Computed values

Crystal & Space group & Functional & Mean electron effective mass [m_e] \\
\hline
monoclinic K$_2$P$_4$S$_7$ & No. 15 & MS2 & 0.93 \\